Crystal	Case	Functional	Remark	Result
dissociation of adsorbed (CH3)2NNH2 into adsorbed CH3N(CH2)NH2 and H on F-precovered Ru(0001) (11.8 F atoms per nm²)	in-plane cell area 1.02 nm²	harmonic transition-state theory on r2SCAN+rVV10//rev-vdW-DF2	the same calculation in rev-vdW-DF2 missed its lab check on clean surfaces' barriers; the barrier may be too high, as the path starts above the reactants' lowest state; may be too fast, as any rise to the separated fragments isn't counted	log10 of the rate constant of the forward reaction in s⁻¹ at 200 °C 5.6; log10 of the rate constant of the forward reaction in s⁻¹ at 300 °C 6.6; log10 of the rate constant of the forward reaction in s⁻¹ at 400 °C 7.4
bare Ag(111)	ordered monolayer of the alcohol C8H18O (R-OH → RO* + ½ H2, R = octyl), 3.97 molecules per nm², 2 per cell	BEEF-vdW on rev-vdW-DF2 geometries	not checked against measurements	reaction energy per molecule relative to the uncoated surface and gas-phase molecules (negative = favorable) 0.02 eV; bare-surface work function Φ_0 4.64 eV
N2H4* dissociation into NH2NH* + H* on the Rh(211) surface at an acac coverage of 1.7 nm⁻²	1.78 nm² cell, acac: acetylacetonate	r2SCAN+rVV10//rev-vdW-DF2	the same calculation in rev-vdW-DF2 missed its lab check on clean surfaces' barriers; the slab's lower magnetic state isn't used	intrinsic activation energy of the surface step, from the adsorbed reactant 0.91 eV; transition-state energy relative to the separately adsorbed products 1.12 eV
In-Ga-Zn oxide (amorphous, 2:1:2 metal atomic ratio)	Zn atom (bonded to 4 O; 3.78 Å from the defect) at an O vacancy holding one H (charge -1; as H on metal; the missing O was bonded to 2 In and 1 Ga; nearest metals Ga at 1.6 Å, In at 1.6 Å, In at 2.8 Å, Ga at 3.2 Å and Zn at 3.5 Å)	r2SCAN	not checked against measurements; a learned potential made the glass; it may ionize in a larger cell; metals trap two of the electrons, and in HSE06 such forms are almost never as stable as charge +1; without the cell's charged background, about 0.2 eV higher per unit of positive charge; with the core hole its sign may differ	ΔE_B(Zn 1s, initial state) with respect to the pristine-film Zn average 0.12 eV; initial-state Zn 1s core-level binding energy shift relative to the same atom in the defect-free structure 0.23 eV